First-principles data

formula  symmetry  system  functional  remark  result  experimental value
MgCd₃S₂Se₂  Amm2, #38  under biaxial strain of -2.4% in the (010) plane  GGA-PBEsol  -  maximum first-shell bond length around selenium 2.601 Å; lattice strain perpendicular to the (010) planes 2.558 %  -
ordered In₀.₅Ga₁.₅O₃  R3, #146  under biaxial strain of +1% in the (0001) plane  GFN1-xTB (tight binding)  -  ΔE vs. the undeformed cell 1.821 meV/atom; average in-plane stress (σxx + σyy)/2 (tensile > 0) 2.580 GPa  -
BiF3  Pm-3m  -  PW91  -  mh* (harmonic average over directions) 0.276 m_0  -
rock-salt MgS  -  -  PW91  doubtful  mh* (harmonic average over directions) 0.509 m_0  -
TiGe₂O₆  C222, #21  -  LDA  doubtful  mh* (harmonic average over directions) 3.211 m_0  -
D019 Ti₃In  -  -  MACE-MPA-0 (machine-learned potential)  -  formation enthalpy -0.1 eV atom⁻¹  -
SrCaZrTiO₆  P4̄2c, #112  +2% uniaxial strain parallel to [001]  GGA-PBEsol  -  calculated band gap 2.9 eV  -
Sr₂CuO₂Br₂  I4/mmm, #139  +1.5% uniaxial strain parallel to [001]  r²SCAN+D3(BJ)  -  mean ε_trans -0.179 %  -
ScInGa₂O₆  Cm, #8  +3% biaxial strain in (001), no Poisson relaxation  MACE-MPA-0 (machine-learned potential)  -  ΔE vs. the undeformed cell 18.87 meV/atom; average in-plane stress (σxx + σyy)/2 (tensile > 0) 7.755 GPa  -
wurtzite MgTe  -  under biaxial strain of +3% in the (101̄0) plane  r²SCAN+SOC  -  mh* (harmonic average over directions) 0.461 m_0  -
C  Fd-3m  -  GGA-PBE  -  bulk modulus 433 GPa  bulk modulus 443 GPa (diamond, 298 K)
ordered Cd₀.₅Zn₀.₅O  R3m, #160  under biaxial strain of -1% in the (0001) plane  GGA-PBE  -  a-axis length 3.393 Å; c-axis lattice parameter 17.37 Å; mass per unit volume 6.033 g cm⁻³; average distance from each atom to its closest neighbor 2.043 Å; distance from cadmium to the closest atom in its first coordination shell 2.190 Å; maximum first-shell bond length around cadmium 2.222 Å  -